Calculated properties

Q: What does PBEsol+D3 give for the (11-20) surface of Ca2LuSbO6 (space group R-3, No. 148) (8.6 Å thick layer)?
A: The calculated E_gap is 2.25 eV.

Task: estimate the HSE06 hybrid DFT result for YTl2BiS4 (space group P2/m, No. 10).
Answer: calculated maximum bandgap in the neighbourhood of the Fermi energy 1.374 eV and calculated ε(lowest unoccupied) − ε(highest occupied) 1.374 eV

Q: What does MACE-MPA-0 (machine-learned potential) give for a Cu_Mo center in Mo3Al2C (space group P4132, No. 213) (substitution level 1/12)?
A: The substitution energy E_sub is 0.88 eV.

Task: estimate the AM05 result for a Mg_Ag center in BaScAgS2Se (space group Cmcm, No. 63) (substitution level 1/6).
Answer: calculated maximum bandgap in the neighbourhood of the Fermi energy 1.211 eV and calculated ε(lowest unoccupied) − ε(highest occupied) 0.000 eV